Simulation summary

compound	system	method	remark	result
the reaction CH2CH(C)O* + O* → CHCH(C)O* + OH* on Mo(111)	-	optB88-vdW//rev-vdW-DF2	not checked against measurements	reaction energy (each species adsorbed separately) 0.22 eV
H-covered Si(001)-2×1	reaction H* + H* → H2(g) (recombinative desorption) with one atom from each of two neighbouring top atoms that aren't dimerised (SiH-H and SiH-H), 2.36 nm² supercell	rev-vdW-DF2//r2SCAN+rVV10	not checked against measurements	reaction energy (to the separated products) 0.16 eV; reaction energy (to the adsorbed products, before desorption) 0.12 eV; desorption energy of the gaseous product 0.04 eV
BN* + * → B* + N* on Ru(101̄5), with * a surface site	-	rev-vdW-DF2	not checked against measurements	reaction energy (each species adsorbed separately) 0.13 eV
W(110) with 3.5 Br/nm² on the terrace	etch step *WBr + *Br → WBr2(g) (the W is an adatom, and takes Br from the terrace), 1.13 nm² supercell	r2SCAN+rVV10	not checked against measurements	reaction energy (to the adsorbed products, before desorption) -0.07 eV
splitting of chemisorbed HF into fluorine and hydrogen adatoms on Rh(111) pre-covered by fluorine at 13.9 atoms/nm²	supercell area of 1.01 nm²	r2SCAN+rVV10//rev-vdW-DF2	not checked against measurements; an adsorbed state may be short-lived; an adsorbed atom has sunk below the surface; the products may have a lower form, or attract; the slab's lower magnetic state isn't used	reaction energy (each species adsorbed separately) 2.12 eV
the reaction CH3NCH2* → CH3NCH* + H* on Si-terminated MnP-type RhSi(011) (axes b < a < c)	-	r2SCAN+rVV10//rev-vdW-DF2	not checked against measurements	reaction energy (each species adsorbed separately) -0.07 eV
amorphous SiO₂ surface with an OH density of 4.1 nm⁻²	reaction O-[C3H9Si]* + MoOF4 → O-MoOF3* + [C3H9Si]F at a full inhibitor layer of (dimethylamino)trimethylsilane (bound by SiMe3(NMe2) + H* → SiC3H9* + C2H7N; 2.8 per nm²), surface cell area 1.45 nm²	optB88-vdW//r2SCAN+rVV10	not checked against measurements; one patch of a glass that a learned potential made; the separated products may be too high; the slab has a lower form	reaction energy (from the separated reactants to the separated products) 0.18 eV
Ni(PF₃)* → Ni* + PF₃* step on silicon-terminated NiSi₂(111)	-	r2SCAN+rVV10//rev-vdW-DF2	this method puts whole depositions too far uphill	reaction energy (each species adsorbed separately) 1.30 eV
borophosphosilicate glass with three B and two P to 14 Si (modelled as Si28B6P4O75)	reaction Si-O + H2O → Si-OH + H-O of one molecule with one Si-O bond, mean over 3 typical bonds	PBE0-D3(BJ) on r2SCAN+rVV10 geometries	the same calculation in r2SCAN+rVV10 missed its lab check on reaction energies; the glass is a bond-switching model	reaction energy (from the free gas and the empty glass, negative if favourable) 0.37 eV
bond scission of adsorbed BHCl₂ that gives BCl₂* and H* on copper (111)	-	rev-vdW-DF2	not checked against measurements	reaction energy (each species adsorbed separately) 0.28 eV
cyclo[CCCH₂CH₂CCHCH₂CH](ads) + O(ads) → cyclo[CCCH₂CHCCHCH₂CH](ads) + OH(ads) on Ir(111)	-	RPBE//rev-vdW-DF2	not checked against measurements	reaction energy (each species adsorbed separately) 0.38 eV
reaction MoH(NH2)Cp2* → MoHCp2* + NH2* on Mo/N-terminated β-Mo2N(001)	-	optB88-vdW//rev-vdW-DF2	this method puts whole depositions too far uphill	reaction energy (each species adsorbed separately) -0.05 eV
a-Al₂O₃ surface covered with fluorine at 7.2 atoms/nm²	reaction SiMe3(NMe2) → SiMe3* + NMe2* (SiMe3(NMe2) = (dimethylamino)trimethylsilane), surface cell area 1.11 nm²	optB88-vdW//r2SCAN+rVV10	not checked against measurements; a product has no bond to the surface, and might desorb; one patch of a glass that a learned potential made; the slab has a lower form	reaction energy (from the separated reactants to the adsorbed products) -1.01 eV
SiH₃F_ads → SiH₂F_ads + H_ads on silicon-terminated NbSi₂(101̄2)	-	r2SCAN+rVV10//rev-vdW-DF2	not checked against measurements	reaction energy (each species adsorbed separately) -0.41 eV
reaction Al(CH3CH(CH2)CH3)2(dmap)* → Al(CH3CH(CH2)CH3)2* + dmap* on Al/Ni-terminated NiAl(110)	dmap: 1-dimethylamino-2-propoxide	rev-vdW-DF2	this method puts whole depositions too far uphill	reaction energy (each species adsorbed separately) 0.40 eV
the reaction SiHN(C(CH3)(NCH(CH3)2))(CH(CH3)2)* → iPr-amd* + SiH* on Co/Si-terminated CoSi(100)	iPr-amd: N,N'-diisopropylacetamidinate	optB88-vdW//rev-vdW-DF2	not checked against measurements	reaction energy (each species adsorbed separately) -0.21 eV